First-principles data

When a Ni atom (in C10H9Ni; bonded to 4 C, and to 4 Mo of the surface) of reacted NiCp2 (split into C10H9Ni (on Mo) and H (on Mo)) on adsorbate-free Mo(110) (adsorption density 0.89 nm⁻²) is calculated with r²SCAN+rVV10 (remark: other products may be lower), the shortest Ni–C bond length is 1.99 Å, the maximum Ni–C bond length is 2.09 Å, the closest Ni–Mo contact distance to the surface is 2.40 Å, the largest Ni(adsorbate)–Mo(surface) bond distance is 2.78 Å and the vertical distance above the highest heavy atom of the adsorbate-free surface is 1.8 Å.